Ca₂SnGe₂(2 0 1) slab (P4/mbm, #127); r2SCAN; surface energy γ: 0.65 J/m^2
LiSc₃Rh₄(123̄8) slab (R3̄m, #166); r2SCAN; surface energy γ: 1.92 J/m^2
BaCu₂Te₂(1 1 1) slab (Pnma, #62); r2SCAN; surface energy γ: 0.44 J/m^2
Cu₂Sn(101̄2) slab (P6₃/mmc, #194); r2SCAN+rVV10 (remark: perhaps lowered by a distortion); surface energy γ: 0.26 J/m^2
Hf₃Zr(101̄2) slab (P6₃/mmc, #194); r2SCAN; surface energy γ: 2.03 J/m^2
MgNiGe₂O₆(1 1 0) slab (C2/c, #15); r2SCAN; surface energy γ: 0.99 J/m^2
Hf₃AlC(0 1 0) slab (Cmcm, #63); r2SCAN; surface energy γ: 2.09 J/m^2
CaIn₂(101̄2) slab (P6₃/mmc, #194); r2SCAN+rVV10; surface energy γ: 0.92 J/m^2
Cd₂GeS₄(0 0 1) slab (I4̄, #82); r2SCAN; surface energy γ: 0.51 J/m^2
Sc₂SiO₅(0 1 1) slab (P1̄, #2); r2SCAN; surface energy γ: 1.34 J/m^2
β-VO(SO₄), (1 0 1) slab; r2SCAN+rVV10; surface energy γ: 0.56 J/m^2
Ag2BeSnS4 (I-42m), (211) surface; r2SCAN+rVV10; surface energy γ: 0.65 J/m^2
BaPd4Ga6 (P-6m2), (10-10) surface; r2SCAN; surface energy γ: 0.89 J/m^2
ZrTi₂(303̄1) slab (P6/mmm, #191); r2SCAN; surface energy γ: 1.98 J/m^2
HfN(101̄1) slab (P6₃/mmc, #194); r2SCAN; surface energy γ: 2.33 J/m^2
Fe₃Zn(0 1 0) slab (Cmmm, #65); r2SCAN; surface energy γ: 2.07 J/m^2
NaSn2As2 (R-3m), (01-15) surface; r2SCAN+rVV10; surface energy γ: 0.58 J/m^2
ZnCr₅Se₈(0 0 1) slab (C2/m, #12); r2SCAN; surface energy γ: 0.39 J/m^2
Nd3InS6 (Pnnm), (310) surface; r2SCAN+rVV10 (remark: perhaps lowered by a distortion); surface energy γ: 1.00 J/m^2
orthorhombic perovskite PrGaO₃(1 2 0) slab; r2SCAN; surface energy γ: 1.42 J/m^2
Sc6MnBi2 (P-62m), (21-30) surface, no spin; PBEsol; surface energy γ: 1.12 J/m^2
Y₃Pd₂Si₃(0 0 1) slab (Cmcm, #63); r2SCAN; surface energy γ: 1.29 J/m^2
Sc₄Ni₃Ga(0001) slab (R3̄m, #166), no spin; r2SCAN; surface energy γ: 1.54 J/m^2
CuIn2AsTe2 (Imm2), (011) surface; r2SCAN+rVV10; surface energy γ: 0.59 J/m^2